DFT results

crystal & space group & system & functional & remark & ΔE_sub [eV] \\
\hline
CaTiGeO₅ & C2/c & substitutional tantalum impurity at the titanium site (Ta_Ti), 1 out of 4 & PBEsol & - & 1.22 \\
Zr₄PtAg & P4/mmm & substitutional copper impurity at the platinum site (Cu_Pt), 1 out of 4 & PBEsol & - & 1.75 \\
Cd₂SeTe & P3m1 & substitutional chlorine impurity at the tellurium site (Cl_Te), 1 out of 9 & HSE06 & doubtful: it includes the strain energy of another functional's geometry & 0.27 \\
BaZn₂Sb₂ & I4/mmm & substitutional tellurium impurity at the antimony site (Te_Sb), 1 out of 10 & BEEF-vdW & doubtful: it includes the strain energy of another functional's geometry & -0.46 \\
Ba₃SrAs & R-3m & substitutional lanthanum impurity at the barium site (La_Ba), 1 out of 21 & r²SCAN+SOC & doubtful: it includes the strain energy of another functional's geometry & 0.21 \\
VCuGa2 & P4/mmm & Ag substituting for Cu, 1 in 8 & HSE06 & - & 0.86 \\
WFePd₆ & P4/mmm & substitutional nickel impurity at the iron site (Ni_Fe), 1 out of 4 & r2SCAN & - & 0.05 \\
Li₃RhH₄ & Cmcm & substitutional platinum impurity at the rhodium site (Pt_Rh), 1 out of 8 & PBEsol & - & -0.30 \\
Ge₃AsP₂ & C2/m & substitutional aluminum impurity at the germanium site (Al_Ge) (next to 1 Ge and 3 P), 1 out of 18 & PET-OMat-S+D3(BJ) (machine-learned potential) & - & -0.34 \\
TiVMo₂N₄ & P3m1 & substitutional manganese impurity at the vanadium site (Mn_V), 1 out of 4 & HSE06 & doubtful: it includes the strain energy of another functional's geometry & 2.42 \\
Sc₂MoSi₂ & P4/mbm & substitutional tantalum impurity at the scandium site (Ta_Sc), 1 out of 12 & LDA & doubtful: it includes the strain energy of another functional's geometry & 0.15 \\
Ba₂TiSnO₆ & Fm-3m & substitutional lead impurity at the barium site (Pb_Ba), 1 out of 8 & SCAN & doubtful: it includes the strain energy of another functional's geometry & 4.62 \\